Within B3LYP-D4/C-PCM with no outer waters, aqueous-phase [Fe(C2HO4)(H2O)4]+ (octahedral, quintet, ligand bound by 2 carboxyl O, protonated at carboxyl O; ligand, in any protonation state: oxalate) is found to have a bond distance from iron to the nearest carboxyl oxygen of the ligand of 2.089 angstrom, a longest Fe–O coordination bond length to a carboxyl donor atom of 2.250 angstrom, a minimum Fe–O(H2O) bond distance of 2.131 angstrom and a d_max(Fe–OH2) of 2.158 angstrom.